Relaxed structures from a DFT study of interstitial O near the interface of SiO2 on the polar faces of Al0.25Ga0.75N

They can include metastable forms and reference structures, such as a clean host or a free molecule. Learned potentials proposed many of the starting structures, and made any amorphous part.

A periodic cell (Al40Ga118H12N150O147Si66, charge -1, net moment 1 μB), relaxed in HSE06:
533
Lattice="11.0371 11.4701 0 -11.9201 11.4701 0 0.8757 -0.6175 24.9292" pbc="T T T"
N -2.98 7.166 0.502
N 2.319 8.818 0.459
N 1.856 20.289 0.465
N 4.652 11.044 0.587
N -6.853 11.05 0.606
N -2.067 4.145 0.703
N 3.316 5.705 0.741
N 0.173 6.431 0.724
N -6.054 7.922 0.705
N 5.457 7.91 0.671
N -2.521 15.583 0.703
N -5.638 16.363 0.731
N 5.804 16.356 0.762
N 2.86 17.173 0.756
N -0.281 17.902 0.772
N 1.045 3.378 0.87
N -0.708 9.543 0.86
N -3.69 10.311 0.869
N 7.784 10.326 0.865
N -10.032 11.87 0.892
N 1.466 11.866 0.882
N -4.685 13.354 0.89
N 6.789 13.371 0.873
N 0.595 14.849 0.88
N -1.136 21.026 0.92
N -1.11 1.114 0.961
N -1.522 12.569 0.966
N -7.763 14.157 0.968
N 3.698 14.15 0.968
Ga -1.175 7.697 1.246
Ga -7.39 9.287 1.227
Ga 4.118 9.272 1.209
Ga -3.443 5.396 1.262
Ga 1.94 7.015 1.281
Ga -4.258 8.504 1.319
Al 1.07 10.048 1.289
Al -10.408 10.054 1.321
Ga -8.165 12.315 1.324
Ga 3.328 12.297 1.322
Ga -3.838 16.916 1.256
Ga 1.479 18.48 1.296
Ga -2.461 2.381 1.425
Ga 2.807 3.958 1.435
Ga -0.313 4.683 1.354
Al 5.06 6.159 1.381
Ga 7.172 8.574 1.417
Ga -5.125 11.546 1.369
Ga 6.37 11.553 1.362
Ga -2.889 13.845 1.413
Ga 2.346 15.429 1.448
Ga -0.787 16.15 1.368
Al 4.582 17.634 1.394
N -3.391 18.779 1.413
Ga -1.557 19.193 1.42
Al 0.594 1.638 1.473
Al -1.98 10.834 1.454
Al 9.492 10.831 1.473
Al 0.169 13.107 1.477
Ga 5.471 14.633 1.511
Ga -5.978 14.652 1.509
N -1.196 7.708 3.224
N -7.362 9.22 3.235
N 4.109 9.218 3.222
N -10.351 9.987 3.239
N 1.11 9.972 3.209
N 0.634 1.638 3.338
N -0.301 4.683 3.298
N -3.434 5.444 3.252
N 5.021 6.213 3.292
N 1.98 7.004 3.268
N -4.311 8.475 3.269
N -2.025 10.774 3.327
N -5.139 11.548 3.318
N 6.342 11.569 3.315
N -8.183 12.321 3.299
N 3.301 12.314 3.296
N 0.203 13.099 3.34
N -0.741 16.148 3.322
N -3.883 16.855 3.343
N 4.58 17.682 3.294
N 1.557 18.473 3.289
N 2.817 3.99 3.371
N 7.112 8.539 3.384
N 9.453 10.788 3.35
N -2.93 13.849 3.368
N 8.539 13.874 3.368
N -6.005 14.666 3.425
N 5.475 14.674 3.423
N 2.378 15.458 3.382
N -1.55 19.206 3.396
Ga -3.4 18.68 3.847
Ga -2.078 4.206 3.934
Al 3.277 5.741 3.911
Ga 0.175 6.473 3.881
Ga -2.957 7.216 3.901
Al -6.047 7.983 3.874
Al 5.413 7.984 3.911
Al 2.392 8.751 3.885
Ga -0.686 9.489 3.869
Ga -3.811 10.266 3.923
Ga -6.898 11.014 3.925
Ga 4.589 11.008 3.922
Ga -9.954 11.798 3.89
Ga 1.524 11.785 3.882
Ga -1.584 12.578 3.932
Ga 9.89 12.589 3.942
Ga -7.785 14.119 3.95
Al 5.889 16.442 3.929
Al 2.837 17.211 3.924
Ga -0.237 17.927 3.941
Al 1.956 20.22 3.905
Ga -1.107 20.989 3.931
Ga 1.041 3.43 3.952
Ga 7.663 10.29 3.968
Ga -4.697 13.338 3.972
Ga 6.774 13.344 3.98
Ga 3.69 14.116 3.954
Ga 0.595 14.895 3.958
Ga -2.524 15.658 3.958
Al -5.586 16.431 3.952
N 3.235 5.751 5.817
N -6.053 8.024 5.787
N 5.403 8.017 5.817
N 2.409 8.735 5.816
N -0.695 9.505 5.818
N -9.972 11.813 5.838
N 1.508 11.801 5.829
N -5.604 16.435 5.849
N 5.895 16.441 5.825
N 2.807 17.221 5.829
N 1.974 20.206 5.836
N 1 3.442 5.884
N -2.031 4.215 5.882
N 0.191 6.448 5.857
N -2.948 7.243 5.856
N -3.847 10.304 5.883
N 7.632 10.323 5.92
N -6.873 11.004 5.894
N 4.607 11.002 5.893
N -1.59 12.57 5.872
N 9.885 12.588 5.88
N -4.722 13.303 5.912
N 6.756 13.311 5.917
N -7.8 14.115 5.893
N 3.684 14.113 5.895
N 0.567 14.902 5.891
N -2.462 15.667 5.91
N -0.23 17.904 5.909
N -3.393 18.716 5.853
N -1.129 21.002 5.872
Al 1.934 6.979 6.421
Al 1.503 18.447 6.444
Ga -1.615 19.208 6.449
Ga 0.625 1.622 6.477
Ga 2.787 3.955 6.453
Al -0.288 4.694 6.456
Ga -3.391 5.463 6.522
Ga 5.01 6.24 6.515
Ga -1.168 7.739 6.462
Ga -4.295 8.505 6.499
Ga 7.184 8.499 6.489
Al -7.324 9.252 6.457
Al 4.144 9.252 6.463
Ga 1.063 10.026 6.456
Ga -2.038 10.774 6.45
Ga 9.439 10.79 6.474
Al -5.147 11.554 6.485
Al 6.328 11.56 6.499
Ga -8.212 12.31 6.482
Ga 3.266 12.305 6.479
Ga 0.184 13.082 6.471
Ga -2.929 13.855 6.46
Ga 8.547 13.869 6.463
Ga -6.017 14.65 6.492
Ga 5.462 14.657 6.493
Ga 2.349 15.423 6.457
Al -0.724 16.152 6.472
Ga -3.832 16.936 6.503
Ga 4.582 17.716 6.505
Ga 0.632 21.508 6.476
N -0.291 4.667 8.342
N 1.933 6.962 8.326
N 1.505 18.432 8.347
N 0.655 1.578 8.424
N 2.811 3.917 8.39
N -1.196 7.77 8.411
N -7.287 9.232 8.371
N 4.178 9.235 8.376
N -10.398 10.099 8.441
N 1.072 10.091 8.423
N -2.032 10.763 8.39
N 9.441 10.774 8.408
N -5.152 11.575 8.383
N 6.318 11.582 8.394
N -8.241 12.354 8.437
N 3.234 12.355 8.436
N 0.214 13.042 8.416
N -2.938 13.843 8.38
N 8.54 13.858 8.383
N -6.05 14.691 8.448
N 5.429 14.701 8.449
N 2.378 15.389 8.393
N -0.725 16.129 8.352
N -1.638 19.24 8.408
N -3.438 5.446 8.476
N -6.407 6.248 8.501
N 5.059 6.244 8.507
N -4.336 8.481 8.465
N 7.136 8.482 8.466
N -3.881 16.912 8.468
Ga 0.123 6.463 8.936
Ga 2.384 8.759 8.918
Al -7.8 14.145 8.934
Al 3.68 14.146 8.937
Ga -0.319 17.932 8.925
Ga 1.955 20.235 8.915
Ga 1.036 3.39 9.036
Ga -2.059 4.167 9.019
Ga 3.276 5.681 9.024
Ga -3.813 10.282 8.999
Ga 7.657 10.28 8.999
Ga -6.909 11.044 9.024
Ga 4.562 11.044 9.024
Al 1.517 11.836 9.044
Ga -1.603 12.568 8.972
Ga 9.874 12.578 8.976
Ga -4.707 13.377 9.019
Ga 6.77 13.382 9.023
Ga 0.602 14.854 9.031
Ga -2.501 15.63 8.998
Ga 2.849 17.15 9.031
Ga -2.958 7.242 9.106
Al 5.427 8.008 9.143
Ga -0.693 9.537 9.077
Al -9.955 11.847 9.053
Al -5.596 16.419 9.123
Al 5.883 16.424 9.139
Ga -3.402 18.708 9.093
Ga -1.138 21.005 9.063
Al -6.045 8.008 9.152
N -7.836 14.197 10.768
N 3.646 14.197 10.773
N -2.046 4.108 10.931
N 0.158 6.489 10.86
N 2.362 8.686 10.856
N -3.777 10.294 10.918
N 7.692 10.291 10.921
N -1.615 12.588 10.877
N 9.857 12.593 10.879
N -2.481 15.572 10.905
N -0.281 17.958 10.85
N 1.925 20.162 10.851
N 0.987 3.309 10.984
N 3.197 5.72 11.003
N -2.939 7.247 11.048
N -6.938 11.027 11.007
N 4.53 11.027 11.012
N -9.924 11.867 11.009
N 1.549 11.86 10.99
N -4.664 13.388 10.973
N 6.811 13.387 10.972
N 0.56 14.778 10.974
N 2.769 17.196 11.013
N -3.383 18.711 11.04
N -6.126 8.081 11.145
N 5.344 8.082 11.137
N -0.643 9.582 11.078
N -5.609 16.4 11.085
N 5.87 16.406 11.105
Al 1.439 18.425 11.147
N -1.092 21.053 11.063
Al 1.877 6.953 11.171
Ga -0.281 4.677 11.518
Ga -10.304 10.053 11.53
Ga -2.038 10.835 11.532
Ga 9.433 10.832 11.515
Ga -5.121 11.584 11.511
Ga 6.352 11.584 11.514
Ga -8.107 12.473 11.514
Ga 3.353 12.47 11.483
Al 0.113 13.014 11.549
Al -2.893 13.845 11.543
Al 8.577 13.842 11.547
Ga -0.719 16.14 11.49
Al 0.544 1.54 11.563
Ga 2.748 3.89 11.636
Al -7.524 9.34 11.648
Al 3.945 9.339 11.631
Ga 1.182 10.057 11.585
Ga -6.104 14.55 11.555
Ga 5.377 14.553 11.571
Ga 2.309 15.366 11.643
Ga -3.759 16.87 11.629
Ga -3.319 5.412 11.657
Ga -1.14 7.743 11.733
Ga -4.253 8.549 11.686
Ga 7.221 8.539 11.676
Ga -1.58 19.208 11.718
Ga 4.966 6.216 11.766
Ga 4.528 17.694 11.805
O -6.903 13.415 13.01
O 4.626 13.467 13.026
O -8.726 9.73 13.094
O 2.612 9.805 13.092
O 0.208 0.942 13.174
H 2.8 3.776 13.159
O -0.191 12.444 13.175
O -2.592 13.624 13.234
O 8.848 13.598 13.239
H 2.366 15.268 13.167
O -0.538 16.594 13.231
H -1.356 19.334 13.231
O -0.115 5.165 13.252
H -0.932 7.857 13.253
O -4.962 11.431 13.283
O 6.471 11.389 13.283
O -3.234 16.65 13.337
O -2.805 5.264 13.378
O 7.51 8.91 13.449
O -3.943 8.945 13.451
O 4.921 6.044 13.591
O 4.501 17.561 13.639
O 9.052 11.037 13.746
O -2.378 11.062 13.722
Si 9.827 12.543 13.948
Si -1.61 12.576 13.944
Si -3.961 10.44 14.03
Si 7.472 10.402 14.035
Si -1.847 16.694 14.143
Si -1.415 5.254 14.182
O 3.153 7.694 14.495
Si 2.937 9.283 14.644
Si -6.748 13.732 14.612
Si 4.734 13.742 14.636
Si -8.435 9.298 14.672
O -5.565 14.871 14.675
O 2.787 19.176 14.713
O 5.898 14.89 14.792
Si 4.035 6.378 14.887
O -7.022 10.012 14.913
O 4.348 10.001 14.888
Si 3.669 17.838 14.989
O -8.202 14.2 15.144
O 3.253 14.174 15.125
O -1.883 18.056 15.055
O -1.33 4.016 15.208
O 2.926 5.229 15.198
O -1.41 6.565 15.17
O -1.751 15.513 15.231
O 2.543 16.691 15.257
O -0.886 1.461 15.48
O 6.864 10.455 15.548
O -6.335 12.488 15.543
O 5.119 12.464 15.532
O -1.298 12.957 15.482
O 1.129 3.206 15.631
O -4.526 10.524 15.556
O -4.268 17.137 15.74
Si 2.647 3.749 15.791
O 1.86 9.53 15.823
O -9.568 9.681 15.756
Si -6.081 10.927 15.849
Si 5.317 10.894 15.827
O 0.698 14.719 15.755
Si 2.241 15.211 15.838
O -3.753 5.612 15.89
Si -4.867 15.614 15.947
Si -0.432 2.951 15.984
Si -0.878 14.444 16.028
Si 6.66 15.565 16.064
Si -3.038 18.176 16.153
Si -2.555 6.687 16.284
O 4.908 6.672 16.254
O -6.457 6.572 16.356
O -2.852 8.286 16.527
O 8.647 8.305 16.458
O -0.986 21.161 16.535
O -0.564 9.656 16.677
O 7.695 14.51 16.71
O -3.852 14.596 16.683
O -6.112 15.81 16.972
Si 0.537 20.919 17.074
Si 0.962 9.385 17.182
O 5.491 15.748 17.17
Si 9.496 9.441 17.261
O -6.567 10.581 17.341
O 4.81 10.557 17.317
O 2.872 3.809 17.369
Si -2.021 9.411 17.364
O 2.596 15.227 17.393
Si 5.474 5.817 17.537
O 8.62 10.783 17.541
O -0.861 3.071 17.553
O -2.858 10.778 17.631
O -1.381 14.541 17.577
O -2.54 17.592 17.57
O -2.032 6.195 17.736
Si 5.138 17.239 17.684
O 0.708 19.431 17.736
O 1.07 7.928 17.93
Si -2.417 2.991 18.047
Si -2.951 14.503 18.037
O 1.447 10.525 18.247
O -10.087 10.556 18.203
O 6.816 6.331 18.311
O -4.57 6.297 18.499
O 4.318 5.661 18.64
Si 3.088 4.611 18.729
Si 2.692 16.07 18.745
O -3.198 13.117 18.808
O 8.408 13.079 18.824
O 3.952 17.092 18.76
Si -3.607 17.307 18.754
O -1.969 20.486 18.759
Si -3.06 5.792 18.92
O -1.646 8.933 18.867
Si -6.546 10.989 18.905
Si 4.905 11.008 18.867
Si 8.011 11.529 18.868
O 1.388 17.022 18.869
O -2.904 4.18 19.048
O 1.79 5.531 19.032
Si -3.463 11.541 18.952
O -3.443 15.71 19.023
O 6.44 11.399 19.06
O -7.39 12.365 19.1
O 4.034 12.361 19.101
Si 0.935 18.558 19.109
O -5.013 11.301 19.21
Si 1.372 7.071 19.303
Si -10.246 11.123 19.727
O 3.439 3.432 19.764
O -7.081 9.718 19.773
O 4.462 9.728 19.78
Si 1.267 11.082 19.776
O 2.919 14.899 19.825
O 2.136 1.187 19.921
O 2.109 19.289 19.936
O 2.614 7.811 20.019
O 1.667 12.633 19.981
O -3.169 18.231 19.976
O -0.435 18.427 19.96
Si 9.958 9.929 20.112
Si -8.302 13.325 20.053
Si 3.145 13.32 20.084
Si -1.536 9.868 20.196
O -0.253 10.83 20.203
O 8.631 10.817 20.18
O 11.17 10.98 20.154
O -2.579 6.497 20.283
O 0.083 6.942 20.294
O -2.768 10.891 20.262
Si -8.267 9.085 20.69
Si 3.295 9.097 20.722
Si -1.816 18.69 20.735
O -9.387 10.25 20.775
O 2.18 10.26 20.819
Si -1.319 7.15 21.067
O -1.887 20.243 21.216
O -1.503 8.738 21.331
O -7.582 13.345 21.489
O 3.934 13.343 21.488
O -6.176 11.178 22.113
O 5.389 11.206 22.104
O -1.939 17.842 22.089
O -7.91 8.598 22.202
O 3.672 8.642 22.241
O -1.397 6.474 22.566
Si -6.709 12.6 22.607
Si 4.833 12.618 22.599
O -5.366 8.624 23.181
O 6.221 8.607 23.152
O -3.197 15.301 23.16
O -0.422 15.681 23.237
O -4.547 17.69 23.227
O 5.355 4.17 23.25
O -0.004 4.285 23.302
O 1.591 7.295 23.256
O 4.888 15.638 23.274
Si -2.933 18.039 23.335
O 1.071 18.762 23.295
O -1.263 1.901 23.41
O -2.692 4.091 23.408
O 2.774 4.695 23.371
O -4.085 6.243 23.414
O -5.532 13.359 23.404
O 6.026 13.408 23.366
O 2.287 16.191 23.412
O 1.521 0.847 23.547
Ga 6.081 10.345 23.52
Ga -5.457 10.367 23.545
O 7.847 10.771 23.514
O 1.14 12.312 23.52
O -1.667 13.356 23.452
O 4.698 6.604 23.562
O -2.771 8.319 23.601
Si 2.739 8.355 23.563
O -3.712 10.884 23.584
O 4.237 18.063 23.567
Si 2.229 19.819 23.558
Ga 1.212 5.558 23.701
Si -2.53 6.736 23.696
O 8.905 8.145 23.714
O -9.457 9.847 23.685
O 2.057 9.842 23.691
O -1.13 10.323 23.665
O 10.386 10.27 23.677
O -7.829 12.127 23.744
O 3.716 12.115 23.737
Ga -4.896 15.132 23.706
Ga 6.574 15.191 23.74
Ga 0.677 17.018 23.735
Si -1.261 3.448 23.816
Si 6.197 7.199 23.814
Si -1.739 14.936 23.783
Ga -0.224 0.538 23.91
Si 4.227 5.068 23.87
Si -5.335 7.225 23.86
Ga -0.602 12.038 23.915
Si 3.747 16.538 23.886
Si 8.922 9.721 24.025
Si -2.607 9.845 24.03
Si -9.218 11.393 24.065
Si 2.314 11.395 24.054
O -2.193 17.224 24.477
H 1.946 2.735 24.776
H 0.106 9.031 24.771
H -3.835 12.716 24.796
H 7.632 12.738 24.779
H 1.49 14.226 24.785
H -0.332 20.446 24.828
H -6.781 13.57 24.883
H 4.654 13.576 24.885
